Calculated properties

According to r²SCAN+rVV10, Fr2CrS2 (Ibam) has an electron effective mass m* of 6.40 m0. According to DFT (r2SCAN), SnP4O12 (Pbcn) has a number of 2p electrons per oxygen atom in filled states of 5.0 and an occupied O 2p band center relative to the valence band maximum of -3.23 eV. At the DFT (r2SCAN) level, Ba4CrPa3O12 (Im-3m) shows an abs(m_spin) on Cr (SOC) of 2.53 μB, an abs(m_spin) on Pa (SOC) of 0.44 μB and a total spin magnetic moment with spin-orbit coupling of 1.13 μB per formula unit. At the r²SCAN+rVV10 level, Ba2ZnSbP (P21/m) shows a DOS effective mass md* of the conduction band of 1.8 m0, an effective density of states in the conduction band at 300 K of 6.1e+19 cm⁻³, an energy separation to the next conduction band of 0.00 eV, a mh of 0.26 m0, a density of states effective mass of holes of 0.46 m0 and an effective density of states in the valence band at 300 K of 7.9e+18 cm⁻³. At the DFT (r2SCAN) level, Mo2CrPtN (P4/mmm) shows an abs(m_spin) on Cr (SOC) of 2.20 μB. At the DFT (r2SCAN) level, La2CoInGa (P4/mmm) shows a 450 nm reflectance of 56 %, a 550 nm reflectance of 55 %, a 633 nm reflectance of 52 % and a 650 nm reflectance of 53 %. According to DFT (r2SCAN), LaCu6P2 (P4/mmm) has a worst-axis ρ0λ of 14.7 ×10⁻¹⁶ Ω m². According to r²SCAN+U+rVV10, V3SI3Br4 (Cm) has a computed Eg of 0.7 eV. At the DFT (r2SCAN) level, HfNiZn2 (Cmcm) shows a computed Eg^SOC of 0.00 eV. At the DFT (r2SCAN) level, Ni12Al4C (P4/mmm) shows an atomic volume of 11 A^3/atom. At the DFT (r2SCAN) level, beta-FeB (Pnma) shows an electric field gradient (EFG) Vzz at iron nuclei of -3.12 ×10²¹ V/m², an asymmetry parameter of the electric field gradient at Fe of 0.23, an electric field gradient (EFG) Vzz at boron nuclei of 0.27 ×10²¹ V/m², an asymmetry parameter of the electric field gradient at B of 0.68, an abs(CQ) for B of 0.264 MHz and a highest nuclear quadrupole resonance frequency of boron of 0.142 MHz. According to DFT (r2SCAN), Cu8Si (I4/mmm) has an ε1 at 633 nm of -14 and a dielectric loss factor ε″ at 633 nm wavelength of 6.3.